FeNi3B2 in Fmm2, (110) facet, 7.2 Å film by PET-OMat-S (machine-learned potential) (remark: not the ground state) -> surface energy 2.32 J/m2
CoNiSi2 in Pmc21, (010) surface, 11.7 Å film by DFT (LDA) (remark: doubtful: it includes the strain energy of another functional's geometry) -> surface energy 3.40 J/m2
ordered TiSi0.5Ge0.5 in C2/m, (100) facet, 6.5 Å film by DFT (PBEsol) -> surface energy 1.21 J/m2
InGa2PAs2 in P3m1, (11-20) facet, 8.2 Å film by DFT (PBE) -> surface energy 0.47 J/m2
B2 NiAl in Pm-3m, (110) surface, 16.4 Å film by WC (remark: doubtful: it includes the strain energy of another functional's geometry) -> surface energy 1.83 J/m2
Ta2NbCN2 in Amm2, (010) facet, 13.8 Å film by MACE-MPA-0 (machine-learned potential) -> surface energy 2.52 J/m2
orthorhombic NiGe, (010) facet, 5.2 Å film by PET-OMat-S (machine-learned potential) -> surface energy 1.33 J/m2
β-TaNO in P2_1/c, (010) facet, 7.5 Å film by DFT (PBEsol) -> surface energy 3.32 J/m2
WMo2 in Cmmm, (010) facet, 20.0 Å film by EAM (force field) -> surface energy 2.46 J/m2
Cu2Sb-type MnAlGe in P4/nmm, (100) surface, 7.7 Å film by DFT (PBEsol) -> surface energy 1.64 J/m2
Nb4CN in P2_1/m, (010) facet, 4.7 Å film by r2SCAN+rVV10 (remark: doubtful: it includes the strain energy of another functional's geometry) -> surface energy 3.18 J/m2
fcc Co, (001) facet, 12.2 Å film by DFT (PBEsol) -> surface energy 2.96 J/m2; vs experiment: Co (Fm-3m): mean surface energy = 1.95 J/m² (solid-vapour, near melting point)
W2Re in Fmmm, (001) facet, 19.9 Å film by EAM (force field) -> surface energy 2.50 J/m2
PdNiAgIn2 in P3m1, (11-20) facet, 8.7 Å film by DFT (PBEsol) -> surface energy 1.13 J/m2
karrooite (MgTi2O5) in Cmcm, (001) surface, 15.2 Å film by DFT (PBE) -> surface energy 1.06 J/m2
MgCd2ZnO4 in P3m1, (11-20) surface, 8.5 Å film by MACE-MPA-0 (machine-learned potential) -> surface energy 0.72 J/m2